When MgZnSn [F-43m] is calculated with DFT (LDA), the minimum optical phonon frequency ω_min at the Γ point (imaginary modes negative) is 161.7 cm^-1.